DFT results

1. MgV2O5 in No. 63, start: r²SCAN: spin-polarised G0W0@r2SCAN margin from the conduction edge up to the lowest empty d level by G0W0 from r2SCAN 0.00 eV